DFT results

When a (010)-oriented Cs2Hg3I8·H2O surface (Cm, #8) (HgI-terminated, with I beneath, from the bulk band edges) is calculated with HSE, the EA is 4.22 eV.
We ran r2SCAN+U on a (241)-oriented Mg3VO4 surface (Cmmm, #65) (Mg3VO4-terminated, with Mg3VO4 beneath, from the bulk band edges) and found that its EA is 1.28 eV.
We ran HSE on a (111)-oriented Ba2LaInSe4 surface (P2/m, #10) (Se-terminated, with Ba2LaInSe2 beneath, from the bulk band edges) and found that its EA is 2.90 eV.
When a (101)-oriented chalcopyrite silver indium ditelluride surface (Ag-terminated, with Te and Ag beneath, from the bulk band edges) is calculated with r2SCAN+rVV10, the EA is 4.59 eV.